{"formula": "tetragonal Ta3Nb2V2S2", "sg": "I4/mmm", "xc": "DFT (r2SCAN)", "remark": "the magnetic order is undecided", "magnetic moment per atom [μ_B/atom]": 0.00}
{"formula": "monoclinic Sc8As3Se4", "sg": "C2/m", "xc": "DFT (r2SCAN)", "formation energy E_f of the most favorable swap defect between two different elements [eV]": 3.33}
{"formula": "monoclinic KNiCr4S8", "sg": "C2/m", "xc": "DFT (r2SCAN)", "bulk modulus K [GPa]": 61}
{"formula": "rhombohedral Sr4CeO6", "sg": "R-3c", "xc": "DFT (r2SCAN)", "magnetic moment per atom [μ_B/atom]": 0.00}
{"formula": "cubic Cs9PTe3", "sg": "Pm-3m", "case": "start: HSE06", "xc": "G0W0@HSE06 (with r²SCAN's spin-orbit coupling added)", "minimum direct G0W0 band gap with spin-orbit coupling (HSE06 starting point) [eV]": 1.80, "minimum direct gap minus fundamental gap (G0W0 on HSE06, with spin-orbit coupling) [eV]": 0.00}
{"formula": "Cr3Nb5Se20", "sg": "Pm", "xc": "r²SCAN+rVV10", "average volume per atom [Å³/atom]": 22.0}
{"formula": "rhombohedral Ca3(AsO4)2", "sg": "R-3c", "xc": "DFT (r2SCAN)", "magnetic moment per atom [μ_B/atom]": 0.00}
{"formula": "rhombohedral MgTi4C2N3", "sg": "R-3m", "xc": "DFT (r2SCAN)", "average volume per atom [Å³/atom]": 9.9}
{"formula": "rhombohedral LiBaLaMoO6(11-20) slab", "sg": "R3", "xc": "DFT (r2SCAN)", "surface energy γ [J/m²]": 0.78}
{"formula": "cubic Ho3Th2Pa3O16", "sg": "Im-3m", "xc": "hybrid DFT (HSE06)", "remark": "4f levels left out", "calculated energy gap [eV]": 4.57}
{"formula": "rhombohedral AlV2O4", "sg": "R3m", "xc": "DFT (r2SCAN)", "enthalpy of formation [eV atom⁻¹]": -2.77}
{"formula": "Zr6Ga3Si", "sg": "Amm2", "xc": "DFT (r2SCAN)", "magnetic moment per atom [μ_B/atom]": 0.00}
{"formula": "cubic Lu2Ge2O7", "xc": "r²SCAN+rVV10", "magnetic moment per atom [μ_B/atom]": 0.00}
{"formula": "rhombohedral BiAlO3", "sg": "R-3", "xc": "DFT (r2SCAN)", "magnetic moment per atom [μ_B/atom]": 0.00}
{"formula": "monoclinic HfTiO4", "sg": "P2/c", "case": "H in an interstitial position", "xc": "derived from HSE06, and from the study of a defect (r²SCAN, against HSE06's band edges, with one trapped carrier's self-interaction removed), and from the study of a defect (r²SCAN, against HSE06's band edges)", "H⁺ formation energy at the hydrogen donor level [eV]": 1.72}
{"formula": "Ti(SO4)(SeO3)", "sg": "P-3", "xc": "hybrid DFT (HSE06)", "calculated energy gap [eV]": 3.99}
{"formula": "Y8C3N", "sg": "R-3m", "xc": "r²SCAN+rVV10", "mass density [g/cm^3]": 4.72, "energy above the lowest-energy combination of other phases [meV atom⁻¹]": 12, "cohesion energy [eV atom⁻¹]": 5.87, "D(EF) [per eV per atom]": 0.49}
{"formula": "orthorhombic CdSiN2", "sg": "Pna21", "case": "Ag in an interstitial position", "xc": "a hydrogen-like model (on r²SCAN's band mass)", "remark": "a hydrogen-like estimate", "depth of the donor charge transition level from the CBM [eV]": 0.04}
{"formula": "triclinic PdRuIr2Te8(100) slab", "sg": "P-1", "xc": "r²SCAN+rVV10", "surface energy γ [J/m²]": 0.74}
{"formula": "Ga3Al2O6(AsO4)", "sg": "C2/m", "case": "(100) surface", "xc": "band alignment in G0W0 (on r²SCAN's bands)", "remark": "about 0.8 eV more on a face of like energy", "G0W0 ionization potential [eV]": 9.13, "G0W0 electron affinity of the most stable surface [eV]": 3.01}
{"formula": "monoclinic Ba3Al12S20", "sg": "P21", "xc": "DFT (r2SCAN)", "magnetic moment per atom [μ_B/atom]": 0.00}
{"formula": "orthorhombic BaSr3(O2)4(100) slab", "sg": "Cmmm", "xc": "band alignment in G0W0 (on r²SCAN's bands)", "remark": "from the mean of two faces 0.4 eV apart; the crystal distorts in a learned potential", "E_vac − E_VBM (G0W0, lowest-energy surface) [eV]": 6.63, "G0W0 electron affinity of the most stable surface [eV]": 1.12}
{"formula": "monoclinic Na4CuCl5", "sg": "C2/m", "xc": "DFT (r2SCAN)", "magnetic moment per atom [μ_B/atom]": 0.00}
{"formula": "trigonal SrCuC", "sg": "P-3m1", "xc": "DFT (r2SCAN)", "bulk modulus K [GPa]": 48}